First-principles data

LaCuSi (P-6m2) | DFT-r2SCAN | bulk resistivity times mean free path along the axis where the product is largest: 40.7 ×10⁻¹⁶ Ω m²
FeNi2Pd8 (C2/m) | DFT-r2SCAN | bulk resistivity times mean free path along the axis where the product is largest: 16.3 ×10⁻¹⁶ Ω m² | degree of transport spin polarisation: 58 %
Ba$_{4}$NbAs$_{4}$ (P4$_{2}$/nmc) | r²SCAN+rVV10 | bulk resistivity times mean free path along the axis where the product is largest: 109 ×10⁻¹⁶ Ω m² | degree of transport spin polarisation: 85 %
BaSr$_{2}$Zn$_{3}$ (P4/mmm) | DFT-r2SCAN | bulk resistivity times mean free path along the axis where the product is largest: 21.1 ×10⁻¹⁶ Ω m²
Ti$_{5}$WMn$_{6}$ (Cmmm) | DFT-r2SCAN | bulk resistivity times mean free path along the axis where the product is largest: 10.7 ×10⁻¹⁶ Ω m² | degree of transport spin polarisation: -31 %
Sr$_{2}$Pt$_{4}$BiSb$_{3}$ (P-4m2) | DFT-r2SCAN | bulk resistivity times mean free path along the axis where the product is largest: 44.9 ×10⁻¹⁶ Ω m²
FeNiGaAl (Pmmm) | DFT-r2SCAN | bulk resistivity times mean free path along the axis where the product is largest: 41.4 ×10⁻¹⁶ Ω m²
Ta3Mn2Ru (P4/mmm) | DFT-r2SCAN | bulk resistivity times mean free path along the axis where the product is largest: 24.1 ×10⁻¹⁶ Ω m²
NbPdP2 (Pnma) | DFT-r2SCAN | bulk resistivity times mean free path along the axis where the product is largest: 38.8 ×10⁻¹⁶ Ω m²
Mg$_{2}$Co$_{5}$InB$_{2}$ (P4/mbm) | DFT-r2SCAN | bulk resistivity times mean free path along the axis where the product is largest: 48.6 ×10⁻¹⁶ Ω m²
LaYCu$_{4}$ (Immm) | DFT-r2SCAN | bulk resistivity times mean free path along the axis where the product is largest: 22.9 ×10⁻¹⁶ Ω m²
FeNi$_{2}$Al$_{3}$ (P4/mmm) | DFT-r2SCAN | bulk resistivity times mean free path along the axis where the product is largest: 26.1 ×10⁻¹⁶ Ω m²
ZrV$_{2}$Ru$_{3}$ (P4/mmm) | DFT-r2SCAN | bulk resistivity times mean free path along the axis where the product is largest: 16.4 ×10⁻¹⁶ Ω m²
PtZnAl (Cmcm) | DFT-r2SCAN | bulk resistivity times mean free path along the axis where the product is largest: 12.4 ×10⁻¹⁶ Ω m²
V$_{2}$Fe$_{3}$Zn (P4/mmm) | DFT-r2SCAN | bulk resistivity times mean free path along the axis where the product is largest: 41.4 ×10⁻¹⁶ Ω m²
Y$_{3}$ZnTe (C2/m) | r²SCAN+rVV10 | bulk resistivity times mean free path along the axis where the product is largest: 120 ×10⁻¹⁶ Ω m²
TaNi2B4 (Immm) | DFT-r2SCAN | bulk resistivity times mean free path along the axis where the product is largest: 27.6 ×10⁻¹⁶ Ω m²
Ni5Pt2Cu2 (C2/m) | DFT-r2SCAN | bulk resistivity times mean free path along the axis where the product is largest: 11.7 ×10⁻¹⁶ Ω m² | degree of transport spin polarisation: 62 %
Ag$_{3}$In$_{4}$ (P-3) | DFT-r2SCAN | bulk resistivity times mean free path along the axis where the product is largest: 19.3 ×10⁻¹⁶ Ω m²
Ba$_{3}$Ag$_{2}$Sn$_{4}$ (C2/m) | DFT-r2SCAN | bulk resistivity times mean free path along the axis where the product is largest: 86.3 ×10⁻¹⁶ Ω m²
EuCo$_{2}$Al$_{9}$ (P6/mmm) | DFT-r2SCAN | bulk resistivity times mean free path along the axis where the product is largest: 39.5 ×10⁻¹⁶ Ω m² | degree of transport spin polarisation: -9 %
Ca$_{4}$MgAg$_{3}$ (P4/mmm) | DFT-r2SCAN | bulk resistivity times mean free path along the axis where the product is largest: 10.8 ×10⁻¹⁶ Ω m²
Sc$_{2}$AgGe$_{2}$ (P4/mbm) | DFT-r2SCAN | bulk resistivity times mean free path along the axis where the product is largest: 17.8 ×10⁻¹⁶ Ω m²
Sn4Sb2AsSe (Fmm2) | r²SCAN+rVV10 | bulk resistivity times mean free path along the axis where the product is largest: 22.2 ×10⁻¹⁶ Ω m²
Ti$_{2}$Fe (Cmcm) | DFT-r2SCAN | bulk resistivity times mean free path along the axis where the product is largest: 50.3 ×10⁻¹⁶ Ω m²
Mg$_{3}$Pd$_{2}$Ga$_{4}$ (C2/m) | DFT-r2SCAN | bulk resistivity times mean free path along the axis where the product is largest: 17.4 ×10⁻¹⁶ Ω m²
Zr$_{5}$Sb$_{3}$Se (P6$_{3}$/mcm) | DFT-r2SCAN | bulk resistivity times mean free path along the axis where the product is largest: 25.7 ×10⁻¹⁶ Ω m²
V$_{2}$Ni$_{6}$Ru (C2/m) | DFT-r2SCAN | bulk resistivity times mean free path along the axis where the product is largest: 13.9 ×10⁻¹⁶ Ω m² | degree of transport spin polarisation: 14 %
Nb$_{2}$V$_{2}$C$_{3}$ (C2/m) | DFT-r2SCAN | bulk resistivity times mean free path along the axis where the product is largest: 14.9 ×10⁻¹⁶ Ω m²
Mg2Ag4Ga (P1) | DFT-r2SCAN | bulk resistivity times mean free path along the axis where the product is largest: 16.5 ×10⁻¹⁶ Ω m²
Rh$_{4}$AuGa$_{3}$ (P4/mmm) | DFT-r2SCAN | bulk resistivity times mean free path along the axis where the product is largest: 15.7 ×10⁻¹⁶ Ω m²
ZrTiFe$_{2}$ (P4/mmm) | DFT-r2SCAN | bulk resistivity times mean free path along the axis where the product is largest: 8.87 ×10⁻¹⁶ Ω m² | degree of transport spin polarisation: 24 %